Formula  System  Functional  Remark  Nuclear quadrupole coupling constant C_Q of ¹⁷O [MHz]
a-InGaZnO4  O atom (bonded to 2 Ga and 1 Zn; 2.56 Å from the defect) at interstitial H (charge -1; as H on metal; nearest metals Ga at 1.7 Å, Zn at 1.7 Å, Ga at 3.0 Å, In at 3.3 Å and Ga at 3.4 Å)  HSE06 on r2SCAN geometries  such values missed their lab check; a learned potential made the glass; the structure isn't a minimum in HSE06; usually not the lowest form at this charge  5.41